According to PET-OMat-S (machine-learned potential), Ca₂Pt₃InAl₄ [P-4m2, no. 115] has an elastic constant C44 of 26.62 GPa and a Poisson's ratio (Hill average) of 0.378.

At the r2SCAN level, IrGe₄ [P3₁21, no. 152] shows a density of states within about 0.4 eV of the Fermi level of 0.206 states/eV per atom.

According to HSE06, GaAl4P2As3 [R3m] has a theoretical widest gap near the Fermi level of 1.886 eV and a theoretical gap between filled and empty levels of 1.886 eV.

At the vdW-DF3-opt2 level, the (11-20) surface of TiWN2 [P3m1] (7.6 Å film) shows a density of states within about 0.2 eV of the Fermi level of 0.480 states/eV per atom.

According to HISS, ordered GeHf₀.₅Ti₀.₅O₃(11-20) surface [R3m, no. 160] (d_slab = 11.2 Å) has an ionization potential of 4.98 eV.

At the PBEsol level, Pr₂BiO₂(101) surface [I4/mmm, no. 139] (d_slab = 7.6 Å) shows a surface energy of 0.89 J/m².

According to HISS+SOC, TlHCl₂ [P2₁/m, no. 11] has a theoretical smallest direct gap of 4.434 eV.

According to LDA, a neutral Tl vacancy (site 2 of 2) in ScTl2InBr6 [R3] (30-atom cell) (remark: doubtful: the moment doesn't fit the electron count, so bands are partly filled on this k-mesh) has a net spin moment of the cell of 0.805 μB and a largest spin moment on one atom of 0.340 μB.